interstitial B at the (111) twin boundary in MnP-type NiSi (one solute atom per 1.14 nm²) was studied in r²SCAN (remark: not checked against measurements; the cut leaves faces that lie above the crystal's plain ones), where its effect of solute on work of separation, per solute atom, Rice-Wang (positive = cohesion-enhancing, negative = embrittling), without solute rearrangement to other surface sites equals 0.92 eV, its W_sep(segregated) − W_sep(clean), as-cleaved solute position equals 0.13 J m⁻² and its ΔEFS, interstitial solute from bulk NiSi to the cleaved surface, solute not relocated after cleavage (negative if bound) equals -0.85 eV.

Within GGA-PBEsol, Cu substituting for Co at the coincidence interface of Si-terminated CoSi2(111) with Ti(0001) (0.86 nm² of interface per solute atom, supercell with 7:12 surface cells, rotation angle 10.9°, in-plane strains in Ti of -2.2% and -2.2%) (remark: the same calculation in r2SCAN missed its lab check; an idealized interface, with no sites tried inside the Ti; the partner has distorted; the fracture surfaces are metastable; the interface was relaxed in a higher electronic state; the conductor would break within itself first) is found to have a Rice-Wang change in work of separation per solute atom, solute on the Ti fracture surface (negative if embrittling) of 0.85 eV.

the P atom at the [1-210]-axis symmetric tilt grain boundary on the (10-13) plane of hcp Ru (area per solute atom of 0.67 nm²) was studied in r²SCAN (remark: only its sign was checked against measurements; the host has moments that may be an artifact), where its effect of solute on work of separation, per solute atom, Rice-Wang (positive = cohesion-enhancing, negative = embrittling), without solute rearrangement to other surface sites equals -1.61 eV and its W_sep(segregated) − W_sep(clean), as-cleaved solute position equals -0.39 J m⁻².

N at the Σ11 (113)[1-10] symmetric tilt grain boundary of fcc Ir (area per solute atom of 0.86 nm²) was studied in GGA-PBEsol (remark: only its sign in r2SCAN was checked against measurements), where its effect of solute on work of separation, per solute atom, Rice-Wang (positive = cohesion-enhancing, negative = embrittling), without solute rearrangement to other surface sites equals -2.91 eV.

Si on the Al site at the coincidence interface between RuAl(110) and N-terminated TiN(111) (solute coverage 1 atom per 1.64 nm², 13:21 coincidence cell, 11.3° rotation, TiN strained 1.7% and -1.2%) was studied in r²SCAN (remark: this method missed its lab check; an idealized interface, with no sites tried inside the TiN; the host has moments that may be an artifact), where its Rice-Wang strengthening energy per solute atom (positive = strengthening, negative = embrittling), solute remaining on the RuAl surface equals -0.12 eV and its ΔW_sep (solute on the RuAl fracture surface) equals -0.01 J m⁻².

the Σ3 (111)[1-10] symmetric tilt grain boundary in CsCl-type NiAl with interstitial N (area per solute atom of 0.57 nm²) was studied in r²SCAN (remark: not checked against measurements), where its change in Griffith work of interfacial separation per solute atom (Rice-Wang, negative if embrittling), solute at the energetically preferred site on either fracture surface equals -0.63 eV, its solute-induced change in work of separation, with the solute at its most stable site on either fracture surface equals -0.18 J m⁻² and its free-surface segregation energy ΔE_seg^FS in NiAl, relative to the solute on an interstitial bulk site, for the most stable site on either fracture surface (negative = segregation favored) equals -1.85 eV.

interfacial Cl in the Cu(111)/N-TiN(111) coincidence interface (N-terminated TiN) (solute coverage 1 atom per 0.66 nm², 4:3 coincidence cell, 30° rotation, TiN strained -2.4% and -2.4%) was studied in RPBE (remark: the same calculation in r2SCAN missed its lab check; an idealized interface, with no sites tried inside the TiN), where its Rice-Wang change in work of separation per solute atom, solute on the Cu fracture surface (negative if embrittling) equals -2.90 eV.

Within r²SCAN, silicon at the coincidence-lattice interface of copper (111) with the oxygen-terminated (0001) face of α-quartz SiO2 (solute coverage 1 atom per 0.66 nm², 4:1 coincidence cell, 0° rotation, SiO2 strained 2.8% and 2.8%) (remark: this method missed its lab check; an idealized interface, with no sites tried inside the SiO2; the conductor would break within itself first; the bare oxygen-rich face may have a lower form) is found to have a Rice-Wang change in work of separation per solute atom, solute on the Cu fracture surface (negative if embrittling) of 1.21 eV and a solute-induced change in work of separation, with the solute on the Cu side after fracture of 0.29 J m⁻².

Within GGA-PBEsol, S substituting for Si at the coincidence interface of C54 TiSi2(001) with Ta-terminated WC-type TaN(0001) (one solute atom per 1.38 nm², matched at 7:19 surface cells, rotated by 4.2°, TaN strained by -1.2% and -1.8%, with a the shortest axis and c the longest) (remark: the same calculation in r2SCAN missed its lab check; an idealized interface, with no sites tried inside the TaN; the conductor would break within itself first) is found to have a Rice-Wang strengthening energy per solute atom (positive = strengthening, negative = embrittling), solute remaining on the TaN surface of -1.41 eV.

Within GGA-PBEsol, In at the coincidence interface of Cu(111) with bcc Ta(110) (one solute atom per 0.78 nm², matched at 14:10 surface cells, rotated by 10.2°, Ta strained by 3.1% and -2.7%) (remark: the same calculation in r2SCAN missed its lab check; an idealized interface, with no sites tried inside the Ta; the conductor would break within itself first) is found to have a Rice-Wang change in work of separation per solute atom, solute on the Cu fracture surface (negative if embrittling) of -0.90 eV.

Within r²SCAN, Ti at the coincidence interface of Cu(111) with O-terminated α-Al2O3(0001) (one solute atom per 0.72 nm², matched at 13:4 surface cells, rotated by 13.9°, Al2O3 strained by -4.2% and -4.2%) (remark: this method missed its lab check; an idealized interface, with no sites tried inside the Al2O3; a lower, rearranged form isn't counted; the host has moments that may be an artifact; the conductor would break within itself first; the fracture surfaces are metastable; the bare oxygen-rich face may have a lower form) is found to have a Rice-Wang change in work of separation per solute atom, solute on the Cu fracture surface (negative if embrittling) of 5.49 eV and a solute-induced change in work of separation, with the solute on the Cu side after fracture of 1.22 J m⁻².

Ru at the Σ3 (111)[1-10] symmetric tilt grain boundary in fcc Cu (one solute atom per 0.66 nm²) was studied in r²SCAN (remark: only its sign was checked against measurements), where its change in Griffith work of interfacial separation per solute atom (Rice-Wang, negative if embrittling), solute at the energetically preferred site on either fracture surface equals 0.09 eV and its solute-induced change in work of separation, with the solute at its most stable site on either fracture surface equals 0.02 J m⁻².